Simulation summary

1. monoclinic Al8Mo2Nb(100) surface in C2/m, no. 12, t_film = 9.1 Å: HSE12s calculated band gap 0.00 eV
2. tetragonal V3Ti3C5N in P4/mmm, no. 123, neutral point defect Va_V (next to 6 C), periodic cell with 48 atoms: DFT (PBEsol) electronic density of states near the Fermi level (within about 0.4 eV) 0.431 states/eV per atom, spin polarisation near the Fermi level 1.41 %, maximum local spin moment 0.094 μ_B
3. tetragonal SnIn2CdAs4 in I-42m, no. 121: hybrid DFT (HSE06) calculated band gap 0.30 eV
4. cubic GaMg3(111) surface in Pm-3m, no. 221, t_film = 10.0 Å: DFT (r2SCAN) vacuum work function 3.85 eV
5. Zn3Se2Te in P31m: DFT (r2SCAN) volumetric mass density 5.413 g/cc, mean nearest-neighbour distance 2.484 angstrom, a 7.111 angstrom, unit-cell edge length c 6.749 angstrom, average distance d_avg from Zn to the 4 nearest atoms 2.522 angstrom
6. tetragonal Pt5Mg2P2 in P4/mmm, no. 123: DFT (PBEsol) electronic density of states near the Fermi level (within about 0.4 eV) 0.261 states/eV per atom, shear modulus (VRH average) 57.30 GPa, VRH-averaged elastic modulus E 155.6 GPa, stiffness matrix element C11 255.7 GPa, stiffness matrix element C12 110.5 GPa, stiffness matrix element C13 159.5 GPa
7. Mo2ZrSe4Te2, neutral point defect Va_Mo (next to 3 Se and 3 Te) in a sheet, 27 atoms per supercell, pure elements as reference: DFT (PBEsol) E_f 3.20 eV
8. monoclinic H6AlO4I in C2/c, no. 15, point defect Si_Al, substitution level 1/4: hybrid DFT (HSE06) (remark: doubtful: it includes the strain energy of another functional's geometry) substitution energy 5.13 eV
9. tetragonal Cr2HgSe4 in I4_1/amd, no. 141, point defect Ag_Hg, substitution level 1/4: PBEsol+DMFT highest long-lived on-site d-electron moment in the paramagnetic (PM) phase 3.264 μ_B, highest instantaneous on-site magnetic moment of the d electrons 3.475 μ_B
10. AgCdAlTe3 in Cm, (010) surface, 6.6 Å film: DFT (PBEsol) surface formation energy 0.30 J m⁻²
11. Zn2SiO4 phase II: hybrid DFT (HSE06) calculated max. energy gap near EF 4.687 eV, calculated HOMO-LUMO gap 4.687 eV; vs measured: Zn2SiO4 (willemite, R-3): band gap = 5.4 eV
12. orthorhombic ordered In0.25Ga0.75As0.5Sb0.5 in Cmm2, no. 35, point defect Ge_As, dopant: Ge, 25%: rev-vdW-DF2 calculated HOMO-LUMO gap 0.000 eV
13. rhombohedral ordered Ta0.625Nb0.375C in R-3m, no. 166, point defect O_C (site 1 of 4), dopant: O, 4.17%: MS0 electronic density of states near the Fermi level (within about 0.4 eV) 0.314 states/eV per atom
14. NaHg2GaO4 in I-42m: DFT (PBEsol) a 5.247 angstrom, volumetric mass density 7.573 g/cc, mean nearest-neighbour distance 2.018 angstrom, average distance d_avg from Hg to the 4 nearest atoms 2.252 angstrom
15. Zr3Co4Ge2Si2 in Immm, neutral Co-on-Ge antisite, 33-atom cell, from the pure elements: r2SCAN+rVV10 E_f 2.23 eV
16. tetragonal Ag2BeSiSe4 in I-4, no. 82, point defect Co_Ag (site 1 of 2), substitution level 1/10: DFT (PBEsol) total magnetic moment per cell 2 μ_B, maximum local spin moment 1.684 μ_B
17. tetragonal ZnY5(110) surface in P4/mmm, no. 123, t_film = 7.5 Å: DFT (PBEsol) electronic density of states near the Fermi level (within about 0.2 eV) 1.768 states/eV per atom
18. Ti3Se2 in I4/mmm, Cl substituting for Se, 1 in 10: r2SCAN+D3(BJ) electronic density of states near the Fermi level (within about 0.4 eV) 0.534 states/eV per atom
19. VMo in Pm-3m, Nb substituting for V, 1 in 16: MACE-MPA-0 (machine-learned potential) substitution energy 0.32 eV
20. tetragonal Co4Y2Si3P in P4mm, no. 99: hybrid DFT (HSE06) electronic density of states near the Fermi level (within about 0.4 eV) 0.299 states/eV per atom, maximum local spin moment 0.905 μ_B
21. YNi4Cu8 in C2/m, neutral Cu vacancy (10-fold site), 26-atom cell, from the pure elements: DFT (r2SCAN) E_f 1.33 eV
22. tetragonal AgYS2 in P-42_1m, no. 113: DFT (r2SCAN) effective mass of electrons 0.48 m_e
23. monoclinic SnZnAsSb in Cc, no. 9, point defect Hg_Zn, substitution level 1/8: r2SCAN+D3(BJ) substitution energy 0.73 eV
24. AlB2-type TiB2, point defect Nb_Ti, dopant: Nb, 12.5%: DFT-LDA electronic density of states near the Fermi level (within about 0.4 eV) 0.169 states/eV per atom